Task: estimate the DFT-PBEsol result for the (0001) surface of TaCo3 [R-3m] (4.1 Å film).
Answer: γ_surf 2.85 J/m^2

Q: What does DFT (r2SCAN) give for a neutral Al-on-Ta antisite (site 1 of 3) in TiTa3Al2C2 [P3m1] (32-atom cell, from the pure elements) (remark: doubtful)?
A: The ΔE_f is 1.90 eV.